Computed values

Cs2SnCl4Br2 in I4/mmm, No. 139 | HSE06 | calculated VBM–CBM gap 3.49 eV
Ge5Si3 in R3m, No. 160 | MS0 | calculated VBM–CBM gap 1.03 eV
Ba2Pt2RhAuB4 in C222, No. 21 | PBEsol | calculated VBM–CBM gap 0.00 eV
GaAl2P2As in P3m1, No. 156, +2% uniaxial strain along [11-20] | ωB97X | calculated VBM–CBM gap 6.48 eV